{"compound": "Mn4FeNi5", "space_group": "P4/mmm", "system": "(110) surface, 7.7 Å film", "method": "HSE06", "remark": "doubtful", "electron work function [eV]": 3.95}
{"compound": "cubic InRhZnZr", "space_group": "F4̄3m, No. 216", "system": "(110) surface, 9.1 Å slab", "method": "PBEsol", "electron work function [eV]": 4.20}
{"compound": "BaFeRhAs2", "space_group": "I-4m2", "system": "(100) surface, 4.0 Å film", "method": "r2SCAN+rVV10", "electron work function [eV]": 4.42}
{"compound": "AuGe₂LaPd", "system": "film, in (100) orientation,, with a thickness of about 9 Å, orientation given in the ordered crystal's own axes", "method": "BLYP", "electron work function [eV]": 3.49}
{"compound": "tetragonal BaGePRh₂", "space_group": "I4mm, No. 107", "system": "(100) surface, 8.0 Å slab", "method": "r2SCAN", "electron work function [eV]": 3.88}
{"compound": "Pt₂W", "system": "film, in (010) orientation,, t ≈ 8 Å, outermost Pt atoms replaced with Au", "method": "HSE06", "electron work function [eV]": 5.09}
{"compound": "tetragonal GaRh₂V", "space_group": "I4/mmm, No. 139", "system": "(100) surface, 3.9 Å slab", "method": "r2SCAN", "electron work function [eV]": 4.57}
{"compound": "tetragonal Se₄Ti₅", "space_group": "I4/m, No. 87", "system": "(110) surface, 20.3 Å slab", "method": "r2SCAN", "electron work function [eV]": 3.56}
{"compound": "rhombohedral BaCuGaPd", "space_group": "R3m, No. 160", "system": "(112̄0) surface, 8.7 Å slab", "method": "HSE06", "electron work function [eV]": 2.93}
{"compound": "rhombohedral NbP₃Ta₂", "space_group": "R32, No. 155", "system": "(101̄0) surface, 6.6 Å slab", "method": "HSE06", "electron work function [eV]": 4.28}
{"compound": "tetragonal Mo₂PdV₃", "space_group": "P4/mmm, No. 123", "system": "(101) surface, 8.7 Å slab", "method": "SOGGA", "electron work function [eV]": 3.61}
{"compound": "tetragonal As₄PSn₅", "space_group": "I4/mmm, No. 139", "system": "(001) surface, 14.2 Å slab", "method": "r2SCAN", "remark": "doubtful", "electron work function [eV]": 4.24}
{"compound": "LaNiSi2", "system": "(11-20) film, about 8 Å thick (on the ordered crystal's own axes), with Y for the outermost La", "method": "r2SCAN", "electron work function [eV]": 4.11}
{"compound": "orthorhombic Rh₃W", "space_group": "Pmmn, No. 59", "system": "(100) surface, 10.8 Å slab", "method": "HISS", "electron work function [eV]": 5.12}
{"compound": "hexagonal AlNSiTi", "space_group": "P6₃mc, No. 186", "system": "(112̄0) surface, 5.7 Å slab", "method": "PBEsol", "remark": "doubtful: a label or description may not fit the structure that was computed", "electron work function [eV]": 3.76}
{"compound": "rhombohedral Pt₄Rh", "space_group": "R3̄m, No. 166", "system": "(101̄1) surface, 9.5 Å slab", "method": "HSE06", "electron work function [eV]": 5.50}
{"compound": "Y4ScCu5", "space_group": "P4/mmm", "system": "(110) surface, 9.6 Å film", "method": "HSE12", "electron work function [eV]": 3.26}
{"compound": "Ga5P2As2Sb", "space_group": "C2", "system": "(100) surface, 4.5 Å film", "method": "TM", "remark": "doubtful", "electron work function [eV]": 4.50}
{"compound": "tetragonal AlCoIrPt", "space_group": "P4mm, No. 99", "system": "(110) surface, 7.8 Å slab", "method": "HSE06", "electron work function [eV]": 4.78}
{"compound": "Hf₂MgNi₂", "system": "film, in (100) orientation,, with a thickness of about 7 Å, orientation given in the ordered crystal's own axes", "method": "rev-vdW-DF2", "electron work function [eV]": 4.16}
{"compound": "cubic CIn₂Y₆", "space_group": "Fm3̄m, No. 225", "system": "(111) surface, 22.4 Å slab", "method": "HSE06", "electron work function [eV]": 3.66}
{"compound": "cubic CuMgPd₂", "space_group": "Fm3̄m, No. 225", "system": "(110) surface, 8.6 Å slab", "method": "HSE06", "remark": "doubtful", "electron work function [eV]": 4.25}
{"compound": "MgPtIn", "system": "(110) film, about 11 Å thick, with Pb for the outermost In", "method": "HISS+SOC", "electron work function [eV]": 4.18}
{"compound": "tetragonal CaGe₂PtSi", "space_group": "I4mm, No. 107", "system": "(100) surface, 8.7 Å slab", "method": "LDA", "electron work function [eV]": 4.27}